crystal  space group  case  theory  remark  result
tantalum niobium nitride TaNb5N6  P-6m2  ε_biax = -1.2% in the (0001) plane  MACE-MPA-0 (machine-learned potential)  -  strain energy per atom 6.072 meV per atom; average in-plane normal stress (+ tensile, − compressive) -7.592 GPa
Ru4Ge3Si  R3  ε_biax = -1% in the (0001) plane  PET-OMat-S+D3(BJ) (machine-learned potential)  -  strain energy per atom 3.431 meV per atom; average in-plane normal stress (+ tensile, − compressive) -3.989 GPa
yttrium scandium tantalum oxide YScTa2O8  P2  ε_biax = -1.6% in the (001) plane  DFT-PBEsol  -  strain energy per atom 5.350 meV per atom; average in-plane normal stress (+ tensile, − compressive) -4.146 GPa
Ta3NbO10  Pm  +1.6% biaxial strain in the (001) plane  PET-MAD-S 1.6 (machine-learned potential)  -  strain energy per atom 7.474 meV per atom; average in-plane normal stress (+ tensile, − compressive) 4.304 GPa
wurtzite gallium(III) antimonide  -  ε_biax = +3.6% in the (0001) plane  DFT-PBE  -  strain energy per atom 22.37 meV per atom; average in-plane normal stress (+ tensile, − compressive) 3.164 GPa
AlIn3Sb2Bi2  Fmm2  +1% uniaxial strain along [010]  MACE-MPA-0 (machine-learned potential)  -  strain energy per atom 0.169 meV per atom; stress along the uniaxial loading direction (positive for tension) 0.171 GPa
HfZrTiSiO8  P2  +1% biaxial strain in the (100) plane  DFT (r2SCAN)  -  strain energy per atom 1.671 meV per atom; average in-plane normal stress (+ tensile, − compressive) 2.395 GPa
InGaAl2N4  I-4  -1.2% uniaxial strain along [100]  r2SCAN+D3(BJ)-ATM  -  strain energy per atom 0.843 meV per atom; stress along the uniaxial loading direction (positive for tension) -1.885 GPa
Ta6CN2  P312  +2.4% [0001] uniaxial strain, lateral dimensions fixed  DFT (LDA)  doubtful  strain energy per atom 11.76 meV per atom
Hf3SiNb2N6  P-3m1  +1.5% [11-20] uniaxial strain, lateral dimensions fixed  PET-OMat-S (machine-learned potential)  -  strain energy per atom 2.460 meV per atom; stress along the uniaxial loading direction (positive for tension) 4.643 GPa
lead niobium titanium oxide Pb2NbTiO6  P4/mmm  biaxially strained by +3.6% in the (110) plane, cell otherwise fixed  DFT-PBEsol  -  strain energy per atom 39.95 meV per atom; average in-plane normal stress (+ tensile, − compressive) 12.94 GPa
titanium vanadium oxide TiVO4  Pmn2_1  ε_biax = +1.5% in the (001) plane  MACE-MPA-0 (machine-learned potential)  -  strain energy per atom 3.827 meV per atom; average in-plane normal stress (+ tensile, − compressive) 3.833 GPa
Ti5CN4  C2/m  +1.5% shear deformation between [001] and [010]  GFN1-xTB (tight binding)  -  strain energy per atom 0.695 meV per atom; shearing stress 1.592 GPa
cobalt platinum nickel silicide CoPtNi2Si4  Pm  +2% uniaxial deformation along [001]  GFN1-xTB (tight binding)  doubtful: it relaxed to a cell whose proportions differ from the given one's by over 8%  strain energy per atom 1.679 meV per atom; stress along the uniaxial loading direction (positive for tension) 1.823 GPa
Zn3S2Te  I-4m2  -4.5% biaxial strain in the (001) plane  SevenNet-0 (machine-learned potential)  -  strain energy per atom 20.97 meV per atom; average in-plane normal stress (+ tensile, − compressive) -3.247 GPa
Hf3ZrSi4S4  I4mm  biaxially strained by +1.6% in the (100) plane, cell otherwise fixed  DFT-PBE  doubtful  strain energy per atom 7.908 meV per atom
Zn2GeSiN4  Pc  +1% uniaxial strain along [001]  SevenNet-0 (machine-learned potential)  -  strain energy per atom 0.790 meV per atom; stress along the uniaxial loading direction (positive for tension) 2.328 GPa
cubic SrTiO3  Pm-3m  +0.75% uniaxial strain along [111]  rigid-ion Morse (force field)  -  strain energy per atom 0.635 meV per atom; stress along the uniaxial loading direction (positive for tension) 2.244 GPa
gallium aluminum nitride Ga3AlN4  Pm  biaxially strained by -3% in the (001) plane, cell otherwise fixed  GFN1-xTB (tight binding)  -  strain energy per atom 18.27 meV per atom; average in-plane normal stress (+ tensile, − compressive) -8.158 GPa
tungsten molybdenum sulfide WMoS4  -  2D sheet, biaxially strained in plane by -1%  Stillinger-Weber (force field)  -  strain energy per atom 2.615 meV per atom; mean in-plane stress (σ_xx + σ_yy)/2 (negative in compression) -1.524 N/m
BaZn2As2  Pnma  +1.5% uniaxial strain along [100]  PET-OMAD-S+D3(BJ) (machine-learned potential)  -  strain energy per atom 0.737 meV per atom; stress along the uniaxial loading direction (positive for tension) 0.674 GPa
indium gallium phosphide InGa4P5  Imm2  +4.5% uniaxial deformation along [100]  SevenNet-0 (machine-learned potential)  -  strain energy per atom 10.63 meV per atom; stress along the uniaxial loading direction (positive for tension) 3.530 GPa
copper bismuth sulfide CuBiS2  Pnma  ε_biax = +3.6% in the (001) plane  DFT-PBE  -  strain energy per atom 9.780 meV per atom
Na4TeO5  P-1  ε_biax = +3.6% in the (001) plane  MACE-MPA-0 (machine-learned potential)  -  strain energy per atom 9.446 meV per atom; average in-plane normal stress (+ tensile, − compressive) 2.849 GPa